According to HISS, a (100)-oriented Y4CoAg surface (space group C2/c, monoclinic) (4.1-Å-thick slab) (remark: doubtful: it includes the strain energy of another functional's geometry) has a specific surface energy of 1.3 J m⁻².
According to r2SCAN, a (110)-oriented RhPtNiGa surface (space group F-43m, cubic) (8.4-Å-thick slab) (remark: doubtful: it includes the strain energy of another functional's geometry) has a specific surface energy of 1.6 J m⁻².